Calculated properties

Formula, Symmetry, System, Theory, Remark, Result
(101) Mg4CuGa surface, I422, a half-occupied layer of Mg termination above Ga, r2SCAN, -, work function 3.9 eV
Tl3BiO3, P21/m, -, r²SCAN+rVV10, -, formation energy -0.9 eV/atom
(100) ferroelectric strontium bismuth niobium oxide surface, -, "a half-occupied layer of O termination above Bi, from the bulk band edges", r2SCAN, -, electron affinity 5.0 eV
diamond-cubic elemental silicon, -, "diffusion of silicon-site gallium via silicon vacancies, -1 charge state, unpaired electrons: 2", r2SCAN, this method missed its lab check, migration barrier (in all three dimensions) 1.19 eV
dipotassium telluride (K2Te), Fm-3m, substitutional fluorine impurity at the tellurium site, r²SCAN+rVV10 with HSE06 band edges, -, emission width at 300 K (hole capture at charge 0) 0.39 eV
alpha-quartz SiO2, P3221, C on O's site next to Zr on Si's site, HSE06, C_O–Zr_Si(+4) has rearranged away from the named sites; C_O–Zr_Si(+4) may not be converged; the host may rearrange around C_O–Zr_Si(+4); a lower state of C_O–Zr_Si(+4) may be missing; shallow levels aren't counted, highest stable charge 4 e
(103) Ag2BeSnS4 surface, I-4, "S termination above Sn and, on the other side, Ag termination above S", r2SCAN, -, mean surface energy 0.56 J/m²; mean tensile surface stress averaged over directions 0.4 N/m
(001) Pt2PdSn surface, P4/mmm, a half-occupied layer of PdSn termination above 2 Pt, r2SCAN, -, work function 4.2 eV
monoclinic GaAlO3, -, "vacancy on the oxygen sublattice, 4i site at (0.5, 0, 0.24), under the growth conditions most favorable for the defect", r²SCAN with HSE06 band edges, further charges may be stable, formation energy with Fermi level in mid gap 0.99 eV
(001) EuAu2Si2 surface, I4/mmm, a half-occupied layer of Eu termination above Si, r2SCAN, -, work function 2.8 eV
Co0.254Pt0.746, Fm-3m, random mixed crystal, r2SCAN, -, formation energy -0.1 eV/atom
Ag2BeSnSe4, I-4, small hole polaron, r²SCAN+rVV10, no self-trapped carrier was found, trapping energy 0.00 eV
(001) Sr2Cu2S3 surface, C2/m, "S termination above Cu, from the bulk band edges", HSE06, -, ionization energy 4.7 eV
GdCoC, P42/mmc, "(101) surface, ending in Co over Gd", r2SCAN, -, work function 2.9 eV
beryllium diphosphide (BeP2), P41212, "Be_P–P_Be double antisite, charge: 0", r2SCAN, -, energy to exchange two nearby atoms 3.22 eV
α-PbO2-type germanium oxide, -, substitutional antimony impurity at the germanium site, r²SCAN with HSE06 band edges, -, transition level above valence band (+1/0) 3.96 eV; transition level below conduction band (+1/0) 0.02 eV